DFT results

1. NiHfBr<sub>6</sub> (#146): r2SCAN+U (remark: the magnetic order is undecided) largest site-resolved magnetic moment 1.64 μB, μ_0M_s 0.10 T, energy by which FM order is favored over the best competing order 0.0 meV per magnetic atom
2. Ti<sub>6</sub>Ga<sub>2</sub>N (#123): r2SCAN formation enthalpy -0.75 eV atom⁻¹
3. Er<sub>3</sub>Pt(010) surface (#62): r2SCAN E<sub>vac</sub> − E<sub>F</sub> 2.95 eV
4. silver thiophosphate (#31): r2SCAN crystal density 4.67 g/cm³, energy above the convex hull of competing phases -21 meV per atom, atomization energy per atom 3.23 eV atom⁻¹
5. bismuth selenide (#62): AMSET without the carriers' screening of phonons (r2SCAN's bands fitted to HSE06's, with spin-orbit coupling) ratio of POP to total scattering rate for electrons in the pristine crystal at T = 600 K 97 %, n-type power factor anisotropy at 600 K (AMSET, best-axis peak over worst-axis value at the same doping) 1.9, (S²σ)_max along the best-performing axis (n-type, T = 600 K, AMSET) 6.2 μW/(cm K²), AMSET n-type conductivity at 600 K for n = 10¹⁹ cm⁻³ 28 S/cm, μ<sub>e</sub> (n = 10¹⁹ cm⁻³, 600 K, AMSET) 17 cm2/V·s
6. Ca<sub>3</sub>YZn<sub>4</sub>(001) surface (#38): r2SCAN surface energy σ 0.60 J/m2
7. Na<sub>2</sub>Ni<sub>3</sub>O<sub>5</sub> (#2): HSE06 calculated band-gap energy 1.77 eV
8. Zn<sub>2</sub>GeSiN<sub>4</sub> (#4): HSE06 calculated min. direct gap 4.13 eV
9. YAl<sub>3</sub>Ge<sub>3</sub>(11-23) surface (#148): r2SCAN E<sub>vac</sub> − E<sub>F</sub> 3.91 eV
10. BaY<sub>4</sub>Si<sub>5</sub>O<sub>17</sub> (#11): r2SCAN net spin moment 0.00 Bohr magnetons per atom
11. BeSnAsP (Cc): HSE06 calculated min. direct gap 1.54 eV, crystal density 4.65 g/cm³, energy above the convex hull of competing phases 10 meV per atom
12. RbAgSn (#139): the Boltzmann equation for a metal (r2SCAN, scaled by Ziman's formula, with PBEsol's spin-orbit correction) phonon contribution to the resistivity at 77 K from Ziman's formula with the r2SCAN functional and any spin-orbit coupling (SOC) correction 7.17 micro-ohm cm
13. potassium calcium carbonate fluoride (#187): r2SCAN net spin moment 0.00 Bohr magnetons per atom
14. Li<sub>6</sub>Au(111) surface (#63): r2SCAN E<sub>vac</sub> − E<sub>F</sub> 3.00 eV
15. MgNiBr<sub>4</sub> (#12): r2SCAN+rVV10 net spin moment 0.00 Bohr magnetons per atom
16. Ti6SiN4 (Cmcm), (130) surface: r2SCAN E<sub>vac</sub> − E<sub>F</sub> 3.51 eV